monoclinic Ge₂WSe₇ (P2); r2SCAN+rVV10; net spin moment 0.00 μ_B/atom